monoclinic Ni2MnFe [C2, no. 5] by DFT-HSE06 => computed VBM–CBM gap 0.00 eV
monoclinic Sc2Zr3Ni2 (110) surface [C2/m, no. 12], 9.3 Å film by r2SCAN+rVV10 => work function 3.74 eV
A15 V3Si [Pm-3n], Pb substituting for Si, 12.5% Pb by SCAN+rVV10 => density of states N(E) averaged over approximately E_F ± 0.4 eV 1.079 states/eV per atom
monoclinic In2TiF6 (010) surface [C2/m, no. 12], 15.0 Å film by DFT-HSE06 => electron affinity χ 4.17 eV
Ti2Sn [I4/mmm], (001) surface, 9.0 Å film by r2SCAN+SOC => surface energy γ 2.76 J/m²
monoclinic CsSnFBr2 (010) surface [P2_1/m, no. 11], 10.9 Å film by optB88-vdW => electron affinity χ 2.61 eV
orthorhombic CoCrAs2 (010) surface [Pmn2_1, no. 31], 10.7 Å film by HISS (remark: doubtful: it includes the strain energy of another functional's geometry) => surface energy γ 1.28 J/m²
RuGaO4, (001) film, about 8 Å thick ({101} on the underlying tetragonal axes), with S for the outermost O by DFT-HSE06 => density of states N(E) averaged over approximately E_F ± 0.2 eV 0.258 states/eV per atom
L12 Fe3Ni (111) surface, 6.0 Å film by DFT-PBEsol => magnetic moment 2.13 μ_B/atom
Zr4SnPN2 [P-6m2], (11-20) surface, 8.3 Å film by DFT-r2SCAN => surface energy γ 1.71 J/m²
orthorhombic FePt6Ni5 [Cmmm, no. 65], neutral v_Pt center (next to 2 Fe, 6 Ni and 4 Pt), 36-atom cell, from the pure elements by r2SCAN+rVV10 (remark: doubtful: it includes the strain energy of another functional's geometry) => E_form 2.01 eV
orthorhombic NaFeF3 (001) surface [Pnma, no. 62], 8.1 Å film by DFT-r2SCAN => ionisation energy 3.71 eV
tetragonal La9Ga4 (001) surface [I4/m, no. 87], 7.6 Å film by DFT-PBEsol => computed VBM–CBM gap 0.00 eV
WC-type MoC by PBEsol+DMFT => largest lasting magnetic moment of any d shell in the paramagnetic regime 0.047 μB, largest instantaneous d-electron local moment 1.704 μB, quasiparticle mass enhancement 1.061
orthorhombic TaNbNi [Fmmm, no. 69], Mn_Ni center, 1 in 12 by r2SCAN+SOC => density of states N(E) averaged over approximately E_F ± 0.4 eV 0.920 states/eV per atom
Ru2Ag3AuO10 [Pmm2] by r2SCAN+D3(BJ) => average distance between Au and its 4 nearest neighbours 2.041 Å
monoclinic Pt2S3Se [P2_1/m, no. 11], free-standing 2D crystal, 2 layers by BEEF-vdW => electron affinity χ 4.94 eV
SnSi4C5 [P3m1], Ga substituting for Si (site 1 of 4), 1 in 16 by PBEsol+D3(BJ) (remark: doubtful: it includes the strain energy of another functional's geometry) => substitution energy 2.02 eV
cubic ZrTi3N [Pm-3m, no. 221] by SG4 => density of states N(E) averaged over approximately E_F ± 0.4 eV 0.999 states/eV per atom
Nb2RhAl3 [P63/mmc] by DFT-r2SCAN => average volume per atom 15.4 Å3/atom
tetragonal Mo4Ge3Si5 [P4mm, no. 99], neutral v_Si center (site 5 of 5), 48-atom cell by DFT-r2SCAN => density of states N(E) averaged over approximately E_F ± 0.4 eV 0.259 states/eV per atom
MgY3Co8 [R3m] by DFT (LDA) => density of states N(E) averaged over approximately E_F ± 0.4 eV 1.374 states/eV per atom, spin polarization P close to the Fermi level -40.07 %, largest atomic spin magnetic moment 0.830 μB
monoclinic Ta2NiGe (010) surface [P2_1/m, no. 11], 3.6 Å film by r2SCAN+rVV10 => density of states N(E) averaged over approximately E_F ± 0.2 eV 0.767 states/eV per atom
orthorhombic ScGe3 (001) surface [Cmcm, no. 63], 5.7 Å film by DFT-r2SCAN (remark: doubtful) => density of states N(E) averaged over approximately E_F ± 0.2 eV 0.590 states/eV per atom